DFT results

KErN4H8 in C2/c; r²SCAN; mean net atomic charge of K from Bader analysis 0.84 e; mean net atomic charge of Er from Bader analysis 2.17 e; mean net atomic charge of N from Bader analysis -1.38 e; mean net atomic charge of H from Bader analysis 0.32 e
V2O4B in P21/c; r2SCAN+U; mean net atomic charge of V from Bader analysis 1.77 e; mean net atomic charge of B from Bader analysis 2.42 e; mean net atomic charge of O from Bader analysis -1.49 e
Co6MgGe6 in Immm; r²SCAN; mean net atomic charge of Mg from Bader analysis 1.66 e; mean net atomic charge of Co from Bader analysis -0.19 e; mean net atomic charge of Ge from Bader analysis -0.09 e
AuCu4La2Ge3 in P-4m2; r²SCAN; mean net atomic charge of La from Bader analysis 1.58 e; mean net atomic charge of Cu from Bader analysis -0.19 e; mean net atomic charge of Au from Bader analysis -0.75 e; mean net atomic charge of Ge from Bader analysis -0.55 e
In4AuPtBa2 in Amm2; r²SCAN; mean net atomic charge of Ba from Bader analysis 1.25 e; mean net atomic charge of Pt from Bader analysis -1.39 e; mean net atomic charge of Au from Bader analysis -1.22 e; mean net atomic charge of In from Bader analysis 0.03 e
Al4SnS7 in Pc; r²SCAN; mean net atomic charge of Al from Bader analysis 2.34 e; mean net atomic charge of Sn from Bader analysis 1.09 e; mean net atomic charge of S from Bader analysis -1.50 e
Np2PdNaS4 in Cmcm; r²SCAN; mean net atomic charge of Na from Bader analysis 0.89 e; mean net atomic charge of Pd from Bader analysis -0.06 e; mean net atomic charge of Np from Bader analysis 1.88 e; mean net atomic charge of S from Bader analysis -1.15 e
AuNi2Y2 in P4/mbm; r²SCAN; mean net atomic charge of Y from Bader analysis 1.64 e; mean net atomic charge of Ni from Bader analysis -0.99 e; mean net atomic charge of Au from Bader analysis -1.30 e
ordered Hg0.5Zn0.5S in I-42d; r²SCAN; mean net atomic charge of Hg from Bader analysis 0.60 e; mean net atomic charge of Zn from Bader analysis 0.97 e; mean net atomic charge of S from Bader analysis -0.78 e
BiCeLiS4 in Imma; r2SCAN+rVV10; mean net atomic charge of Li from Bader analysis 0.91 e; mean net atomic charge of Ce from Bader analysis 1.97 e; mean net atomic charge of Bi from Bader analysis 1.38 e; mean net atomic charge of S from Bader analysis -1.07 e
Ni2CaSi2 in I4/mmm; r²SCAN; mean net atomic charge of Ca from Bader analysis 1.38 e; mean net atomic charge of Ni from Bader analysis -0.56 e; mean net atomic charge of Si from Bader analysis -0.14 e
Ga12Ni7La2 in P-6; r²SCAN; mean net atomic charge of La from Bader analysis 1.48 e; mean net atomic charge of Ni from Bader analysis -0.55 e; mean net atomic charge of Ga from Bader analysis 0.07 e